Computed values

Pb5Ti4O13 (space group C2, monoclinic) by r2SCAN+rVV10 => volume 13 Å³/atom
Y2CoIn (space group P4/mmm, tetragonal) by DFT-r2SCAN => volume 23 Å³/atom